Simulation summary

| Compound | Space group | Method | Remark | Energy of mixing from CoCu5 and RuCu5 in the Amm2 structure [meV/atom] |
|---|---|---|---|---|
| CoCu10Ru | Cm, No. 8 | DFT-LDA | doubtful: it includes the strain energy of another functional's geometry | 15.88 |